DFT results

DFT-r2SCAN predicts that Ga5 Rh1 U1 (space group P4/mmm) has a U 6d partial density of states at the Fermi level per eV per U atom of 0.28, a U 5f partial density of states at the Fermi level per eV per U atom of 1.10, a Rh 4d partial density of states at the Fermi level per eV per Rh atom of 0.24, a Ga 4s partial density of states at the Fermi level per eV per Ga atom of 0.025 and a Ga 4p partial density of states at the Fermi level per eV per Ga atom of 0.17. DFT-r2SCAN predicts that Ca2 Pd9 Sn3 (space group Cmcm) has a Ca 3d partial density of states at the Fermi level per eV per Ca atom of 0.21, a Pd 4d partial density of states at the Fermi level per eV per Pd atom of 0.28, a Sn 5s partial density of states at the Fermi level per eV per Sn atom of 0.069 and a Sn 5p partial density of states at the Fermi level per eV per Sn atom of 0.57.